Formula; Symmetry; Method; Average volume per atom [Å³ per atom]
Lu₂MnNi₂; Immm, orthorhombic; N12; 17